Task: estimate the r²SCAN+D3(BJ) result for benzene I (C₆H₆) (+2.25% biaxial strain in the (010) plane, other dimensions held).
Answer: hole mass (harmonic mean over directions) 2.524 m_e, energy relative to the unstrained cell 0.532 meV/atom and mean in-plane stress, positive in tension 0.384 GPa

Q: What does rSCAN give for AlMoO₂ (space group R-3m) (at 12 GPa)?
A: The density of states within about 0.2 eV of the Fermi level is 0.237 states/eV per atom and the mean Fermi velocity is 6.965 10⁵ m/s.

Task: estimate the PBEsol result for Au₄Ba₂S₅SeSn₂Te₂ (space group P1) (on the lattice of Ba2Ag4Sn2SeS5Te2).
Answer: calculated smallest direct gap 0.334 eV

Task: estimate the r2SCAN result for CoGaNiTa (space group P-42m) (remark: doubtful: it includes the strain energy of another functional's geometry).
Answer: energy relative to the F-43m order -61.21 meV/atom